| Formula | Space group | System | Method | Remark | Result |
|---|---|---|---|---|---|
| single Ru atom on freestanding pristine monolayer MoSe2 in the 1H phase | - | - | rev-vdW-DF2 on r2SCAN+rVV10 geometries | the same calculation in r2SCAN+rVV10 missed its lab check | ETS (through-sheet penetration, free atom = 0) -1.80 eV |
| bare W(110) | - | reaction SiH3(nBu) → SiH2(nBu)* + H* (SiH3(nBu) = butylsilane), 1.13 nm² cell, gas at 10 Pa | transition-state theory on r2SCAN+rVV10 | this method missed its lab check on sticking probabilities; an upper limit; no saddle was found | log10 of the site-normalized net reaction rate in s⁻¹ at 150 °C, with competing channels neglected 4.4; log10 of the site-normalized net reaction rate in s⁻¹ at 250 °C, with competing channels neglected 4.4; log10 of the site-normalized net reaction rate in s⁻¹ at 350 °C, with competing channels neglected 4.4; log10 of the site-normalized net reaction rate in s⁻¹ at 450 °C, with competing channels neglected 4.3 |
| gas-phase electron-impact dissociative ionization NiBr2 + e⁻ → Br⁺ + NiBr + 2e⁻ | - | - | r2SCAN-D4//ωB97X-D3(BJ) | not checked against measurements | 0 K thermochemical threshold energy 15.53 eV |
| Σ7 (321)[-111] symmetric tilt grain boundary in fcc Rh | - | - | r2SCAN | - | smallest distance between two Rh atoms 2.48 Å |
| Si0.5Ge0.5(100)-(2×1), with one H on each dimer atom | - | reaction Si-H* + SiH3Me → Si-SiH2Me* + H2 (SiH3Me = methylsilane), 1.22 nm² cell | HSE06-D3(BJ)//r2SCAN+rVV10 | not checked against measurements; one random arrangement of the alloy; other bonds change too | energy of the adsorbed products relative to the separated reactants -0.39 eV; energy of the separated products relative to the separated reactants -0.33 eV; ΔE_des (gaseous product) 0.07 eV |
| a free-standing (110) film of 6 cation layers cut from tetragonal (P42/nmc) ZrO2 | - | indexed on a 3.6 × 3.6 × 5.2 Å cell, bare | HSE06 on r2SCAN+rVV10 geometries | not checked against measurements | energy of the parent bulk crystal relative to the bulk monoclinic (P21/c) phase 95.3 meV per cation |
| restructured surface of fluorine-containing amorphous HfO2 following uptake of 3.3 HF per nm² | - | in-plane supercell area: 1.20 nm2 | r2SCAN+rVV10 | a rebuilt layer, which a real surface needn't reach; one patch of a glass that a learned potential made | valence band maximum of the slab's upper half relative to vacuum -7.94 eV; lowest unoccupied state in the upper half of the slab, referenced to the vacuum level -2.84 eV |
| bare Cu(111) | - | reaction Mo(NtBu)2(NMe2)2 → C12H29MoN4* + H* (by C-H scission; Mo(NtBu)2(NMe2)2 = bis(tert-butylimido)bis(dimethylamido)molybdenum), 1.48 nm² cell | r2SCAN+rVV10 | - | q_Bader of the reacting C atom at the transition state 0.43 e; q_Bader of the reacting H atom at the transition state -0.22 e |
| amorphous SiO2 with 4.1 OH per nm² | - | band of the O-H stretch of hydrogen-bonded OH bonded to Si (the lower in wavenumber of 2 such; one mode per cell) at the reacting site before the step O-H* + O-SiH3* → (O)2SiH2* + H2 (earlier: SiH3(NiPr2) binds at O-H and loses NiPr2 as HNiPr2), 1.5 nm² cell | rev-vdW-DF2 | one small patch, and a learned potential made the glass | average length of the stretching bonds 0.990 Å |
| gas-phase reaction ZrF4 → ZrF3 + F | - | - | RPBE//PBE0-D3(BJ) | not checked against measurements | heat of reaction, ΔH, at 298 K 637.9 kJ mol⁻¹ |
| interstitially incorporated O2 molecule in amorphous gallium-zinc oxide (Ga:Zn molar ratio of 1:2) | - | site bordering a void, geometry at charge 0: spin-triplet O2, both O atoms without metal bonds | r2SCAN | a learned potential made the glass; not checked against measurements, and a related check on crystals missed; one site in one model | (0/2−) level's depth below the conduction band minimum 0.52 eV; (0/−) level's depth below the conduction band minimum 0.47 eV; (−/2−) level's depth below the conduction band minimum 0.57 eV |
| C at the (20-21)[1-210] symmetric tilt grain boundary in hcp Ru | - | one solute atom per 0.72 nm² | PBEsol | only its sign in r2SCAN was checked against measurements | Rice-Wang change in cleavage work per impurity atom (negative when embrittling), impurity left in place on cleavage 0.09 eV |
| amorphous indium gallium oxide with an atomic In:Ga ratio of 1:2 | - | In atom (with a share of the trapped electrons; neighbours O at 2.07, 2.08, 2.11 and 2.19 Å; nearest metal In at 3.15 Å; 3.18 Å from the defect) at interstitial H (charge -1; as a hydroxyl; nearest metals In at 2.4 Å, In at 2.7 Å, In at 2.7 Å, In at 2.8 Å and In at 3.0 Å) | r2SCAN | a learned potential made the glass; it may ionize in a larger cell; metals trap two of the electrons, and in HSE06 such forms are almost never as stable as charge +1; includes a lasting rearrangement of the glass | Δns in the atomic sphere relative to the same atom without the defect 0.05 |
| N on O's site in amorphous InGaZnO4 of low density (5.53 g/cm³) | - | at an O site originally bonded to Zn at 1.82 Å, Ga at 1.90 Å, In at 2.21 Å, In at 2.49 Å, Fermi level at the conduction band minimum, against ½N2 and ½O2 | HISS | a learned potential made the glass; not checked against measurements, and a related check on crystals missed; one site in one model | defect formation energy, q = +1 7.46 eV; defect formation energy, q = -1 3.32 eV |
| wet-chemical Si-Si bond oxidation by aqueous peracetic acid in a Si(SiH3)F2-SiH3 cluster representing silicon | - | 1 M etchant, +3 explicit H2O, multi-step oxidation | PBE0-D3(BJ)/SMD//B3LYP-D4 | this method missed its lab check | ΔG of the reactant complex vs. separated reactants (25 °C) 28.1 kJ mol⁻¹; free energy of TS1 (Si–O formation with H transfer) relative to the isolated reactants at 25 °C 36.2 kJ mol⁻¹; relative Gibbs energy of the intermediate adduct (25 °C, separated reactants taken as zero) 30.3 kJ mol⁻¹; relative Gibbs energy of TS2 at 25 °C (forming Si–O, breaking Si–Si and O–O, separated reactants = 0) 45.7 kJ mol⁻¹; Gibbs free energy of the product complex relative to the separated reactants at 25 °C -506.1 kJ mol⁻¹ |
| Cl + Al(CH3)3 → HCl + Al(CH2)(CH3)2 (abstraction, gas phase) | - | - | CCSD(T)//ωB97X-D3(BJ) | - | reaction enthalpy ΔHr (298 K) -19.7 kJ mol⁻¹ |
| aqueous [TiO2Cl(OH)]²⁻ | - | tetrahedral, singlet | ωB97M-V/SMD//B3LYP-D4 with no outer waters | - | q_IAO(Ti) 1.21 e; intrinsic atomic orbital (IAO) partial charge of the Cl ligand -0.63 e; sum of IAO atomic charges over the OH ligand -0.56 e; average oxo ligand charge (IAO) -1.01 e; IAO partial charge of the most positively charged hydrogen atom 0.384 e |
| the aqueous cleavage of the Si-N bond of SiH2(NH2)-NHSiH3 (a cluster model of hydrogen-rich nitride or polysilazane) by HF | - | 3 further explicit waters, etchant at 1 mol/L, associative path | PBE0-D3(BJ)/SMD//B3LYP-D4 | this method missed its lab check; the change with temperature is unreliable; probably overstates the barrier, as another protonated group would leave first; ωB97M-V's Si-N barriers are far below those from measured etch rates | log10 k (Eyring, per bond, k in s⁻¹, 80 °C, 1 M etchant) 4.4 |
| gaseous tBuBr | - | name: tert-butyl bromide | ωB97X-D3(BJ) | - | ZPE 3.342 eV |
| wurtzite GaN | P63mc | B on Ga's site next to O on N's site, charge +1, atom: B with 3 N at 1.53 to 1.54 Å, part of the defect | PBEsol ΔSCF on r2SCAN geometries | such values missed their lab check, which had only other elements | B 1s XPS chemical shift vs. B on the Ga site (q = 0) 0.35 eV |
| the reaction Ta((CH3)3CN)* → Ta* + (CH3)3CN* on Si-terminated TaSi2(10-12) | - | - | harmonic transition-state theory on optB88-vdW//rev-vdW-DF2 | the same calculation in rev-vdW-DF2 missed its lab check on barriers | log₁₀ of the forward rate constant kf (s⁻¹) at 200 °C 1.6; log₁₀ of the forward rate constant kf (s⁻¹) at 300 °C 3.6; log₁₀ of the forward rate constant kf (s⁻¹) at 400 °C 5.0; log10 of the site-normalized backward rate constant in s⁻¹ at unit coverages, 300 °C 9.4 |
| wurtzite-type GaN with strontium substituted on 4.17% and titanium on 4.17% of the cation sites | - | fully relaxed, single Ga44Sr2Ti2N48 SQS, single domain | r2SCAN+rVV10 | this method missed its lab check | piezoelectric tensor component d33 3.4 pm/V; piezoelectric tensor component d31 -1.6 pm/V; piezoelectric tensor component d15 -3.6 pm/V; d33,f of a substrate-clamped film along the c axis 2.40 pm/V |
| gas-phase reaction BCl2(OMe) → BCl(OMe) + Cl | - | - | a collision-limit estimate on PBE0-D3(BJ) | not checked against measurements | log10 of the upper-bound first-order rate constant (s⁻¹) in the high-pressure limit at 200 °C -37.4; log10 of the upper-bound first-order rate constant (s⁻¹) in the high-pressure limit at 300 °C -27.9; log10 of the upper-bound first-order rate constant (s⁻¹) in the high-pressure limit at 400 °C -21.2 |
| bare Mo(110) | - | tricarbonyl(trimethylenemethane)ruthenium adsorbed on a full inhibitor layer of 3-hexyne (bound by hexyne → C6H9* + ½ H2; 3.3 per nm²), less one molecule per cell,, 1.54 nm² cell, gas at 10 Pa | transition-state theory on r2SCAN+rVV10 | not checked against measurements; with estimated vibrations | log10 θeq of the intact molecule at 250 °C, neglecting reactions 0.0 |
| antipolar Pbca phase of Hf0.5Zr0.5O2 with Ga substituted on 6.25% of the cation sites and 1.56% of the O sites vacant for charge compensation | - | epitaxially strained to the (111) plane of the polar phase at +2% biaxial strain, in its own lowest-energy orientation, single Hf15Zr15Ga2O63 SQS | r2SCAN+rVV10 | not checked against measurements | relative energy with respect to the ferroelectric Pca2_1 film 3.4 meV per formula unit |
| interstitial O at the coincidence interface of Si-terminated NiSi2(111) with Ti-terminated TiN(111) | - | solute coverage 1 atom per 0.88 nm², 7:12 coincidence cell, 10.9° rotation, TiN strained -2.8% and -2.8% | r2SCAN | not checked against measurements; an idealized interface, with no sites tried inside the TiN; the conductor would break within itself first | fracture-surface segregation energy of an interstitial solute relative to bulk NiSi2, solute on the TiN side (negative if bound) -4.50 eV |
| NiAl | Pm-3m | Rh migration by the vacancy mechanism, on Al's site, paired with a vacancy of Al | PBEsol on r2SCAN geometries | the same calculation in r2SCAN missed its lab check; a lower, disordered structure isn't counted; an upper bound | Q at fixed vacancy concentration 1.94 eV |
| cleavage of the In–O bond by aqueous HF2⁻ in the InF2(H2O)-OIn(OH)2(H2O) cluster model of In2O3 | - | 1 M etchant, 3 more waters treated explicitly, bond from the metal to the incoming group forms first | PBE0-D3(BJ)/SMD//B3LYP-D4 | this method missed its lab check; the change with temperature is unreliable; the metal has fewer neighbors than in many solids, so may react far more easily than its film; the metal may hold too few waters; ωB97M-V's barriers on metals are below measured ones; forms with a further bridge, which can be much lower, were left out | log10 k (Eyring, per bond, k in s⁻¹, 80 °C, 1 M etchant) 6.0 |
| perovskite-phase SrTiO3 with Ca occupying 4 of the Sr sites in 8 formula units | - | one quasi-random cell, (110) film clamped to the lattice of SrRuO3, space group P1, pseudocubic axes a ≤ b, single domain at 0 K and fixed strain | PBEsol | the same calculation in r2SCAN+rVV10 missed its lab check; the perovskite cell's tilts and polarity may come from its cation order; functionals give different space groups; for one orientation of the dopants; the cell is polar, so this may be a frozen ferroelectric's response; r2SCAN+rVV10 missed a lab check of how strain shifts anatase's soft mode; omits the quantum motion that keeps real SrTiO3 non-polar | polarisation response to a 1 MV/cm field normal to the film, in the more polarisable sense 14.51 μC/cm²; energy-storage density W at 1 MV/cm normal to the film in the softer sense 6.57 J/cm³ |
| a-Si3N4 surface bearing 4.3 NH2 groups and 4.3 NH groups per nm² | - | MoO2Cl2 adsorbed on a full inhibitor layer of phenol (bound by phenol → C6H5O* + H*; 1.7 per nm²), 1.16 nm² periodic slab model | r2SCAN+rVV10 | one patch of a glass that a learned potential made; the slab has a lower form | shortest O–H distance between the molecule and the surface (O in the molecule, H in the surface) 1.99 Å; shortest Mo–N distance between the molecule and the surface (Mo in the molecule, N in the surface) 2.27 Å; height of the precursor's Mo relative to the undisturbed layer's topmost non-H atom -1.9 Å; net Bader charge on the adsorbed molecule -0.22 e |
| gas-phase dissociative electron attachment e⁻ + Si(tBu)F3 → Si(tBu)F2 + F⁻ | - | - | ωB97M-V//ωB97X-D3(BJ) | not checked against measurements | 0 K thermochemical threshold energy 3.69 eV |
| PhSH adsorbed on bare monoclinic WO3(001) | - | molecular adsorbate, areal density 0.92 nm⁻² | r2SCAN+rVV10 | - | adsorption-induced deformation energy of the surface 0.17 eV; energy cost of distorting the adsorbate from its free geometry to its adsorbed geometry 0.02 eV; interaction energy between the distorted adsorbate and distorted surface -1.27 eV; nonlocal correlation contribution to the adsorption energy (dispersion) -0.44 eV |